DFT results

At the PBEsol level, Sn5S3Te2 in R-3m shows a density ρ of 5.945 g cm⁻³, a mean nearest-neighbour (NN) spacing of 2.956 Å, an a-axis lattice constant of 4.221 Å, a unit-cell parameter c of 51.32 Å and an average of the 6 shortest interatomic distances from the Sn site of 2.981 Å.
According to PBEsol, ZnCd$_5$Se$_5$Te in #8 has a density ρ of 5.667 g cm⁻³, a mean nearest-neighbour (NN) spacing of 2.587 Å, an a-axis lattice constant of 14.23 Å, a cell parameter along the b axis of 4.295 Å, a unit-cell parameter c of 12.18 Å and a cell angle beta (conventional cell) of 115.1 deg.
According to r2SCAN, Ca$_6$SnBiN$_2$ in #225 has a density ρ of 4.252 g cm⁻³, a mean nearest-neighbour (NN) spacing of 2.644 Å, an a-axis lattice constant of 9.765 Å and an average of the 12 shortest interatomic distances from the Sn site of 3.453 Å.
At the PBE level, ZrWN$_2$ in #187 shows a density ρ of 11.17 g cm⁻³, a mean nearest-neighbour (NN) spacing of 2.213 Å, an a-axis lattice constant of 2.956 Å, a unit-cell parameter c of 5.954 Å and an average of the 6 shortest interatomic distances from the Zr site of 2.377 Å.
According to PBEsol, NiAs-type CoS in P63/mmc has a density ρ of 6.351 g cm⁻³, a mean nearest-neighbour (NN) spacing of 2.285 Å, an a-axis lattice constant of 3.305 Å, a unit-cell parameter c of 5.029 Å and an average of the 6 shortest interatomic distances from the Co site of 2.285 Å. In experiments on CoS (P63/mmc), the density is 5.45 g/cm³ (sulfur-rich CoS1+x, x = 0.04-0.13) and a = 3.37, c = 5.18 Å (NiAs type, composition may deviate from nominal).
At the PBEsol level, CdZnS$_2$ in #160 shows a density ρ of 4.588 g cm⁻³, a mean nearest-neighbour (NN) spacing of 2.370 Å, an a-axis lattice constant of 3.939 Å, a unit-cell parameter c of 19.55 Å and an average of the 4 shortest interatomic distances from the S site of 2.426 Å.
According to PBEsol, hafnium monosilicide in #65 has a density ρ of 10.12 g cm⁻³, a mean nearest-neighbour (NN) spacing of 2.717 Å, an a-axis lattice constant of 3.859 Å, a cell parameter along the b axis of 4.590 Å, a unit-cell parameter c of 3.826 Å and an average of the 12 shortest interatomic distances from the Hf site of 2.901 Å. In the lab, HfSi (FeB type, Pnma) shows a density of 10.27 g/cm³.
At the PBEsol level, Mg$_5$Se$_2$Te$_3$ in #119 shows a density ρ of 3.628 g cm⁻³, a mean nearest-neighbour (NN) spacing of 2.671 Å, an a-axis lattice constant of 4.423 Å, a unit-cell parameter c of 30.99 Å and an average of the 4 shortest interatomic distances from the Mg site of 2.703 Å.